Simulation summary

1. monoclinic ZrO$_2$ (P2$_1$/c), $\mathrm{Bi_{Zr}}$, q = -1: DFT (r2SCAN) (remark: such values missed their lab check, which had only other elements) initial-state Zr 3d core-level binding energy shift relative to the pristine crystal for an atom 3.4 Å from the defect center -0.21 eV, mean Zr 3d BE shift vs. defect-free bulk in the initial-state approximation (3 atoms 3.5 Å from the defect centre, lower-valued of 2 groups at this distance) -0.22 eV, initial-state ΔE$_B$(Zr 3d) w.r.t. perfect crystal (avg. of 2 atoms at r = 3.5 Å from defect center, higher-valued of 2 site types at this r) -0.17 eV, initial-state Zr 3d core-level binding energy shift relative to the pristine crystal for an atom 3.6 Å from the defect center -0.20 eV, initial-state Zr 3d core-level binding energy shift relative to the pristine crystal for an atom 4.0 Å from the defect center -0.25 eV
2. ordered Hf$_{0.5}$Zr$_{0.5}$O$_2$ (Pc), ($\mathrm{V_{O}}$ + $\mathrm{Ga_{Hf}}$) complex, polar orthorhombic phase, alternating Hf/Zr (001) layers, charge state -1, O site coordinated by 2 Hf (2.04–2.14 Å) and 1 Zr (2.17 Å): DFT (r2SCAN) (remark: such values missed their lab check, which had only other elements) initial-state Zr 3d core-level binding energy shift relative to the pristine crystal for an atom 2.8 Å from the defect center 0.00 eV, initial-state Zr 3d core-level binding energy shift relative to the pristine crystal for an atom 3.5 Å from the defect center -0.27 eV, initial-state Zr 3d core-level binding energy shift relative to the pristine crystal for an atom 4.1 Å from the defect center -0.31 eV